First-principles data

LiMgAlF$_6$ [P312] by r2SCAN meta-GGA -> high-frequency dielectric constant ε$_∞$ (r2SCAN) 1.98
As2P2Te [P212121] by r2SCAN meta-GGA -> high-frequency dielectric constant ε$_∞$ (r2SCAN) 8.17
CaBe(CO3)2 [C2221] by r2SCAN meta-GGA -> high-frequency dielectric constant ε$_∞$ (r2SCAN) 2.21
NbSeBr [R3m] by r2SCAN meta-GGA -> high-frequency dielectric constant ε$_∞$ (r2SCAN) 10.71
SrLa$_2$O$_3$(O$_2$) [P6$_3$/mmc] by r2SCAN meta-GGA -> high-frequency dielectric constant ε$_∞$ (r2SCAN) 3.94
Rb2NaLuBr6 [I4/m] by r2SCAN meta-GGA -> high-frequency dielectric constant ε$_∞$ (r2SCAN) 2.92
orthorhombic CsPbBr$_3$ by r2SCAN meta-GGA -> high-frequency dielectric constant ε$_∞$ (r2SCAN) 4.09
K2MgCdBr6 [P21/m] by r2SCAN meta-GGA -> high-frequency dielectric constant ε$_∞$ (r2SCAN) 3.19
Rb2TiSb2S6 [P-3] by r2SCAN meta-GGA -> high-frequency dielectric constant ε$_∞$ (r2SCAN) 8.03
NaSr$_2$TcO$_6$ [P2$_1$/c] by r2SCAN meta-GGA -> high-frequency dielectric constant ε$_∞$ (r2SCAN) 4.51
Li$_2$ZrBr$_4$Cl$_2$ [Cc] by r2SCAN meta-GGA -> high-frequency dielectric constant ε$_∞$ (r2SCAN) 3.35
hexagonal Na3P [P63/mmc] by r2SCAN meta-GGA -> high-frequency dielectric constant ε$_∞$ (r2SCAN) 6.35
Ca2SiB2O7 [P-421m] by r2SCAN meta-GGA -> high-frequency dielectric constant ε$_∞$ (r2SCAN) 2.99
KNaCl2 [R-3m] by r2SCAN meta-GGA -> high-frequency dielectric constant ε$_∞$ (r2SCAN) 2.37
crocoite (PbCrO$_4$) by r2SCAN meta-GGA -> high-frequency dielectric constant ε$_∞$ (r2SCAN) 4.86
Ba3Hf2O7 [I4/mmm] by r2SCAN meta-GGA -> high-frequency dielectric constant ε$_∞$ (r2SCAN) 4.16
Rb3LaI6 [R3] by r2SCAN meta-GGA -> high-frequency dielectric constant ε$_∞$ (r2SCAN) 2.84
Lu$_2$Ti$_2$O$_5$Se$_2$ [I4/mmm] by r2SCAN meta-GGA -> high-frequency dielectric constant ε$_∞$ (r2SCAN) 6.94
LiBaSb [P6$_3$/mmc] by r2SCAN meta-GGA -> high-frequency dielectric constant ε$_∞$ (r2SCAN) 8.53
TlCuThSe$_3$ [Cmcm] by r2SCAN meta-GGA -> high-frequency dielectric constant ε$_∞$ (r2SCAN) 7.39
MgInSe$_2$ [I$\bar{4}$] by r2SCAN meta-GGA -> high-frequency dielectric constant ε$_∞$ (r2SCAN) 6.62
calcite-type ZnCO$_3$ by r2SCAN meta-GGA -> high-frequency dielectric constant ε$_∞$ (r2SCAN) 3.24
Sr$_2$Sb$_2$O$_2$S$_3$ [P2/c] by r2SCAN meta-GGA -> high-frequency dielectric constant ε$_∞$ (r2SCAN) 6.85
CaHI [P4/nmm] by r2SCAN meta-GGA -> high-frequency dielectric constant ε$_∞$ (r2SCAN) 4.18
geikielite (MgTiO$_3$) by r2SCAN meta-GGA -> high-frequency dielectric constant ε$_∞$ (r2SCAN) 4.38
KNbWO6 [P41] by r2SCAN meta-GGA -> high-frequency dielectric constant ε$_∞$ (r2SCAN) 4.25
InSiSe$_3$ [C2/m] by r2SCAN meta-GGA -> high-frequency dielectric constant ε$_∞$ (r2SCAN) 7.50
Li2BaSnS4 [I-42m] by r2SCAN meta-GGA -> high-frequency dielectric constant ε$_∞$ (r2SCAN) 4.63
tetragonal Ag$_2$HgI$_4$ by r2SCAN meta-GGA -> high-frequency dielectric constant ε$_∞$ (r2SCAN) 5.24
GaAl$_3$P$_4$ [P2$_1$] by r2SCAN meta-GGA -> high-frequency dielectric constant ε$_∞$ (r2SCAN) 7.83
BaCu$_2$SnSe$_4$ [Ama2] by r2SCAN meta-GGA -> high-frequency dielectric constant ε$_∞$ (r2SCAN) 8.66
SiB$_3$ [P2/m] by r2SCAN meta-GGA -> high-frequency dielectric constant ε$_∞$ (r2SCAN) 10.44